According to r2SCAN+D3(BJ), orthorhombic In2GaAs3 in Imm2, #44 (remark: doubtful: it includes the strain energy of another functional's geometry) has a ΔH_f of -0.38 eV atom⁻¹. According to SCAN+rVV10, hexagonal WTi2C2Si in P63/mmc, #194 has a ΔH_f of -0.60 eV atom⁻¹.